1. H interstitial near the amorphous Al2O3/bixbyite In2O3(001) interface, 2.6 Å into the bixbyite In2O3 from interface 2, bonded to 1 O at charge +1, bonded to 1 Al + 1 In at charge -1: HSE (remark: one site in one model; one charge is only metastable; this method missed its lab check; includes rebonding) vertical level above valence band of bixbyite In2O3 (charge 0 to +1) 0.39 eV, energy gained by relaxing the defect in charge state +1 from the geometry of charge state 0 5.01 eV, mass-weighted displacement ΔQ between charge states +1 and 0 7.6 amu^½ Å